First-principles data

amorphous InGaZnO4 (cooled at 270 K/ps), O atom (bonded to 1 In and 2 Ga; 3.24 Å from the defect) at interstitial H (charge -1; as a hydroxyl; nearest metals Ga at 2.3 Å, Ga at 2.8 Å, In at 3.3 Å, In at 3.3 Å and In at 3.6 Å) by HSE06 on r²SCAN geometries (remark: such values missed their lab check; a learned potential made the glass; metals trap two of the electrons, and in HSE06 such forms are almost never as stable as charge +1) => ¹⁷O QCC (C_Q) 6.65 MHz
amorphous ternary oxide containing indium and zinc in a mole ratio of 1 to 3, O atom (bonded to 2 In and 2 Zn; to 2 In and 1 Zn without the defect; 3.46 Å from the defect) at an O vacancy holding one H (charge +1; as H on metal; the missing O was bonded to 2 In and 2 Zn; nearest metals Zn at 1.8 Å, In at 2.2 Å, In at 2.4 Å, Zn at 2.6 Å and Zn at 3.0 Å) by HSE06 on r²SCAN geometries (remark: such values missed their lab check; a learned potential made the glass; the sign means little, as η is near 1) => ¹⁷O QCC (C_Q) 3.16 MHz
amorphous 2:1:1 indium-gallium-zinc oxide, O atom (bonded to 1 In, 1 Ga and 1 Zn; 3.97 Å from the defect) at an O vacancy holding one H (charge +1; as H on metal; the missing O was bonded to 1 Ga and 2 Zn; nearest metals Ga at 1.9 Å, Zn at 2.0 Å, Zn at 2.8 Å, Zn at 3.0 Å and Zn at 3.3 Å) by HSE06 on r²SCAN geometries (remark: such values missed their lab check; a learned potential made the glass) => ¹⁷O QCC (C_Q) 5.27 MHz
amorphous 1:1:4 indium-gallium-zinc oxide, O atom (bonded to 1 Ga and 2 Zn at 1.81 to 2.03 Å), defect-free, melt-quenched sample 1 by HSE06 on r²SCAN geometries (remark: such values missed their lab check; a learned potential made the glass) => ¹⁷O QCC (C_Q) 4.03 MHz